Computed values

[DFT (r2SCAN)] Sr₁₄Al₈Ge₃ (R-3, No. 148), (01-12) surface, terminated by half a layer of Sr over Al: average surface formation energy = 0.59 J/m², average isotropic surface stress (positive = tensile) = 0.6 N/m
[r2SCAN+rVV10] AgCd2AlTe4 (I-42m), (110) surface, ending in Te over 2 Cd and, on the other side, ending in AgAlTe2 over Te: average surface formation energy = 0.41 J/m², average isotropic surface stress (positive = tensile) = 0.4 N/m
[DFT (r2SCAN)] HoCuIn (P-62m, No. 189), (0001) surface, terminated by Ho₃Cu over Cu₂In₃ and, on the other side, terminated by Cu₂In₃ over Ho₃Cu: average surface formation energy = 1.38 J/m², average isotropic surface stress (positive = tensile) = 1.3 N/m
[DFT (r2SCAN)] LaYAg₂Sn₂ (P3m1, No. 156), (10-10) surface, terminated by Sn (out of AgSn) over LaY and, on the other side, terminated by Ag (out of AgSn) over AgSn: average surface formation energy = 1.27 J/m², average isotropic surface stress (positive = tensile) = 1.5 N/m
[DFT (r2SCAN)] skutterudite LaRu₄As₁₂, (100) surface, terminated by LaAs₄ over 4 As and, on the other side, terminated by 4 As over 4 Ru: average surface formation energy = 1.12 J/m², average isotropic surface stress (positive = tensile) = 0.1 N/m
[DFT (r2SCAN)] La₉Ru₄In₅ (I4/mmm, No. 139), (101) surface, terminated by La over Ru and, on the other side, terminated by La over In and Ru: average surface formation energy = 0.85 J/m², average isotropic surface stress (positive = tensile) = 0.8 N/m
[DFT (r2SCAN)] LaSi10 (P63/mmc), (11-20) surface, ending in 2 Si over Si and, on the other side, ending in LaSi4 over 2 Si: average surface formation energy = 0.80 J/m², average isotropic surface stress (positive = tensile) = 1.2 N/m
[DFT (r2SCAN)] B1 cadmium selenide, (100) surface, terminated by CdSe over CdSe: average surface formation energy = 0.27 J/m², average isotropic surface stress (positive = tensile) = 0.1 N/m
[DFT (r2SCAN)] Cu₄NiSi₂S₇ (P1, No. 1), (102) surface, terminated by 1.5 Cu (out of Cu₄NiSi₂) over 7 S and, on the other side, terminated by Cu₂.₅NiSi₂ (out of Cu₄NiSi₂) over 7 S: average surface formation energy = 0.60 J/m², average isotropic surface stress (positive = tensile) = 0.7 N/m
[DFT (r2SCAN)] antiperovskite Ca3SnO (Pm-3m), (210) surface, ending in Ca2O over CaSn and, on the other side, ending in CaSn over Ca2O: average surface formation energy = 1.17 J/m², average isotropic surface stress (positive = tensile) = 0.3 N/m
[DFT (r2SCAN)] cristobalite-type BAsO4 (I-4), (112) surface, ending in O over 2 O and, on the other side, ending in O over BAs: average surface formation energy = 0.77 J/m², occupied surface-state energy relative to the VBM = 1.47 eV, average isotropic surface stress (positive = tensile) = -0.1 N/m
[DFT (r2SCAN)] LaRu2Al2B (P4/mmm), (001) surface, ending in La over Al and, on the other side, ending in Al over Ru2B: average surface formation energy = 1.43 J/m², average isotropic surface stress (positive = tensile) = 1.1 N/m
[DFT (r2SCAN)] LaSb5O12 (R-3m), (01-12) surface, ending in 2 O over LaSb and, on the other side, ending in SbO3 over O: average surface formation energy = 1.01 J/m², occupied surface-state energy relative to the VBM = 1.01 eV, bulk CBM minus lowest unoccupied surface-state energy = 0.40 eV, average isotropic surface stress (positive = tensile) = -0.2 N/m
[DFT (r2SCAN)] BaPt (P6₃/mmc, No. 194), (10-11) surface, terminated by Ba over Pt and, on the other side, terminated by Pt over Ba: average surface formation energy = 0.77 J/m², average isotropic surface stress (positive = tensile) = 0.1 N/m
[DFT (r2SCAN)] La₂₁Fe₈C₁₂Bi₇ (Fm-3m, No. 225), (100) surface, terminated by half a layer of C over 4 La and, on the other side, terminated by half a layer of C over La₅Bi₅: average surface formation energy = 0.85 J/m², average isotropic surface stress (positive = tensile) = 0.9 N/m
[DFT (r2SCAN)] GdV₂Al₂₀ (Fd-3m, No. 227), (100) surface, terminated by 4 Al over Al and, on the other side, terminated by 2 Al over GdAl₄: average surface formation energy = 1.20 J/m², average isotropic surface stress (positive = tensile) = 2.6 N/m
[DFT (r2SCAN)] Ta5Mn (P4/mmm), (001) surface, ending in Ta over Ta and Ta and, on the other side, ending in Ta over Ta and Mn: average surface formation energy = 3.05 J/m², average isotropic surface stress (positive = tensile) = 4.2 N/m
[r2SCAN+U] Sc₃WO₇ (C222₁, No. 20), (110) surface, terminated by half a layer of O over 2 O and O and, on the other side, terminated by half a layer of O over 2 O, 2 Sc, 2 Sc, 2 O, 2 O and 2 O: average surface formation energy = 0.96 J/m², occupied surface-state energy relative to the VBM = 0.39 eV, average isotropic surface stress (positive = tensile) = 2.1 N/m
[DFT (r2SCAN)] C14 Laves phase MgZn₂, (10-11) surface, terminated by 2 Zn over Zn and, on the other side, terminated by Mg over MgZn: average surface formation energy = 1.04 J/m², average isotropic surface stress (positive = tensile) = 1.5 N/m
[DFT (r2SCAN)] MnRhGe (Ima2, No. 46), (101) surface, terminated by RhGe over MnRh and, on the other side, terminated by 2 Ge over Mn: average surface formation energy = 1.45 J/m², average isotropic surface stress (positive = tensile) = 1.6 N/m
[DFT (r2SCAN)] Be₂Ge₂AsP₃ (C2, No. 5), (100) surface, terminated by half a layer of AsP over BeGe: average surface formation energy = 1.15 J/m², bulk CBM minus lowest unoccupied surface-state energy = 0.46 eV, average isotropic surface stress (positive = tensile) = 1.1 N/m
[DFT (r2SCAN)] Sr₂Al₆O₁₁ (Pnnm, No. 58), (010) surface, terminated by 2 Al over O and, on the other side, terminated by Sr over SrO₂: average surface formation energy = 1.62 J/m², occupied surface-state energy relative to the VBM = 0.63 eV, bulk CBM minus lowest unoccupied surface-state energy = 1.36 eV, average isotropic surface stress (positive = tensile) = -0.1 N/m
[DFT (r2SCAN)] LaNiCuAl (R3m, No. 160), (0001) surface, terminated by La over Cu and, on the other side, terminated by Ni over Al: average surface formation energy = 1.08 J/m², average isotropic surface stress (positive = tensile) = -0.3 N/m
[DFT (r2SCAN)] niobium(V) oxide (Nb₂O₅) (P1, No. 1), (010) surface, terminated by O (out of NbO) over Nb (out of NbO₂), 2 O (out of NbO₂), Nb (out of NbO) and 2 O: average surface formation energy = 0.76 J/m², occupied surface-state energy relative to the VBM = 0.23 eV, average isotropic surface stress (positive = tensile) = 3.5 N/m